optB86b-vdW gives CsCl-type CsBr in No. 221 an electron effective mass m* of 0.30 mₑ.
DFT (PBE) predicts that Ca2TiSnO6 in Amm2 has a formation energy of -2.60 eV atom⁻¹.
DFT (PBE) gives Li2Au3Cl6 in No. 12 (external pressure of 3 GPa) (remark: doubtful) an electronic DOS in a window of about ±0.4 eV centered on the Fermi energy of 0.349 states/eV per atom.
optB88-vdW gives MnPS3 in No. 12 (biaxially strained by +2.4% in the (001) plane) a net spin moment of 0.00 Bohr magnetons per atom.